Calculated properties

Zr$_{6}$GeSi (P$\bar{4}$), (1 1 1) face by r2SCAN => surface formation energy 1.92 J m-2